Computed values

- amorphous hydrogenated silicon carbonitride (a-SiCN:H) containing 39 at.% hydrogen (Si36N22C28H54 model), reaction Si-C + NH3 → Si-NH2 + H-C of one molecule with one Si-C bond, scission of a representative 1.85 Å bond, with 1 N and 3 C around the attacked silicon and 1 H and 3 Si around the leaving carbon, whose other bonds lie 104°, 111° and 116° from it: r2SCAN+rVV10 (remark: this method missed its lab check on reaction energies; the glass is a bond-switching model; other bonds change too) reaction energy ΔE referenced to the isolated molecule and the bare glass, negative if favorable 1.65 eV